First-principles data

[r2SCAN] trigonal Y2O2S: E_form = -3.52 eV/atom